formula, symmetry, functional, result
AlPaGeO6, "P-31c, trigonal", DFT-r2SCAN, per-atom electron population of the occupied Al(3p) states 0.6; centre of gravity of the occupied Al 3p states with respect to the top of the valence band -3.67 eV; per-atom electron population of the occupied Pa(6d) states 1.5; centre of gravity of the occupied Pa 6d states with respect to the top of the valence band -3.46 eV; per-atom electron population of the occupied Pa(5f) states 1.4; centre of gravity of the occupied Pa 5f states with respect to the top of the valence band -1.92 eV
12L-perovskite Ba4CeIr3O12, -, DFT-r2SCAN, per-atom electron population of the occupied Ba(5p) states 5.9; normalized first moment of the occupied Ba 5p projected density of states about EF -12.35 eV; per-atom electron population of the occupied Ce(5d) states 1.6; normalized first moment of the occupied Ce 5d projected density of states about EF -4.05 eV; per-atom electron population of the occupied Ce(4f) states 1.0; normalized first moment of the occupied Ce 4f projected density of states about EF -2.35 eV
CaIr2Ga5, "Immm, orthorhombic", DFT-r2SCAN, ε2 at 3 eV excluding the intraband (Drude) term 11; ε2 at 5 eV excluding the intraband (Drude) term 8.9
Ba8RhIn2, "C2/m, monoclinic", DFT-r2SCAN, minimum barium–rhodium bond distance d_min 3.04 angstrom; minimum barium–indium bond distance d_min 3.60 angstrom
PbGe3S4, "Pm, monoclinic", r²SCAN+rVV10 shifted to the HSE06 gap, long-wavelength refractive index 3.33; optical dielectric constant 11.1; refractive index at 589 nm 4.03; long-wavelength birefringence 0.109; 589 nm birefringence 0.415; direct absorption onset at α = 1 μm⁻¹ 1.82 eV
CoTaTe2, P21/c, r²SCAN+rVV10, Bader volume averaged over Co sites 12.5 Å^3; Bader volume averaged over Ta sites 14.7 Å^3; Bader volume averaged over Te sites 32.1 Å^3
Cs4As2O7, "C2, monoclinic", DFT-HSE06, calculated direct band gap 5.49 eV; calculated band gap including spin-orbit coupling 5.49 eV
MgAg6Zn2, "C2/c, monoclinic", DFT-r2SCAN, avg. Bader charge (Mg) 1.57 e; avg. Bader charge (Ag) -0.36 e; avg. Bader charge (Zn) 0.30 e